When the V4CrMn3(110) surface (space group P4/mmm) (10.1 Å thick) is calculated with GAM, the DOS within ~0.2 eV of E_F is 1.034 states/eV per atom.

When the Co2TlSe2(101) surface (space group I4/mmm) (10.9 Å thick) is calculated with DFT-PBEsol, the DOS within ~0.2 eV of E_F is 0.858 states/eV per atom and the largest on-site spin moment is 0.000 Bohr magnetons.